Compound; Space group; Case; Functional; Remark; Result
BrHTeZr; R3m; same cell size and shape as ZrTeHI; rVV10; -; lowest optical phonon frequency at Γ (imaginary shown as negative) 95.16 1/cm
B2Ga2InP5; R3m; -; HSE12s; -; "calculated minimum direct band gap 0.844 eV; m_h* (harmonic average over directions) 0.337 m₀"
ZrTi3Pd2; Amm2; -; hybrid DFT (HSE06); -; "electronic density of states near the Fermi level (within about 0.4 eV) 0.545 states/eV per atom; modulus of rigidity (Hill average) 55.06 GPa; Hill-averaged Young's modulus 146.6 GPa; highest Γ-point phonon frequency of the simulation cell 302.7 1/cm; ΔH_mix relative to Zr2Pd (I4/mmm) and Ti2Pd (I4/mmm) 32.60 meV atom⁻¹; Poisson's ratio (Voigt–Reuss–Hill average) 0.332"
B2Se6SnTi; R-3; -; DFT-PBEsol; -; "modulus of rigidity (Hill average) 22.06 GPa; Hill-averaged Young's modulus 57.59 GPa; C11 106.3 GPa; C12 42.85 GPa; C13 36.13 GPa"
ZrGeO4 (zirconium orthogermanate); Cmmm; ε_biax = +3% in the (001) plane, all other strains zero; WC; -; calculated energy band gap 1.18 eV
F6RbRhSr; P312; -; PET-MAD-S 1.6 (machine-learned potential); -; lowest optical phonon frequency at Γ (imaginary shown as negative) -66.48 1/cm
Cd3Mg2S4Se; Imm2; ε_biax = +0.75% in the (001) plane; BLYP; -; calculated energy band gap 1.51 eV
MnNi4Pt; Cmmm; ε = +1.5% along [100], all other strain components zero; DFT (r2SCAN); -; "electronic density of states near the Fermi level (within about 0.2 eV) 0.734 states/eV per atom; near-E_F spin polarization -50.77 %; max. atomic spin moment m_s 3.839 μB; E_strain 2.263 meV atom⁻¹; uniaxial stress σ (positive in tension) 4.011 GPa"
BaCuSi2; R-3m; -; DFT-PBEsol; -; intrinsic resistivity at 300 K 34.5 μΩ-cm
Mo2Al; P-3m1; -; PBEsol+DMFT; -; "maximum long-time d-shell magnetic moment in the paramagnetic phase 0.085 μB; maximum equal-time d-shell moment 1.729 μB; quasiparticle mass renormalisation 1.099"
AsInN2Ti4; P-6m2; -; PET-OMat-S (machine-learned potential); -; bulk elastic modulus 147 GPa
Ir2PtZr; P4/mmm; -; DFT (r2SCAN); -; mean atomic volume 15.7 Å^3/atom
CdSeTe2Zn2; Imm2; -; hybrid DFT (HSE06); -; highest Γ-point phonon frequency of the simulation cell 197.1 1/cm
Ta3In; P4/mmm; -; PET-MAD-S 1.6 (machine-learned potential); without LO-TO splitting; highest-frequency Γ mode without LO–TO splitting 169 1/cm
PtNb2S4Se2; C2/m; -; rVV10; -; bulk elastic modulus 44 GPa
AlGa3Te6; P1; -; PBEsol+D3(BJ); -; calculated minimum direct band gap 0.519 eV